Simulation summary

r2SCAN+U+rVV10 run on Rb3VBr6 (P21/c) finished: net magnetic moment = 0.20 μB per atom